First-principles data

## H-passivated Si(100)-2×1 surface with H–Si–Si–H dimers, ordered monolayer of the alkene C8H8 (Si-H* + R-CH=CH2 → Si-CH2CH2R*, R = phenyl), 3.38 molecules per nm², 2 per cell
BEEF-vdW on rev-vdW-DF2 geometries results
remark: not checked against measurements
per-molecule reaction energy ΔE_r (from the uncoated surface and gaseous reactant, ΔE_r < 0 favorable): -1.42 eV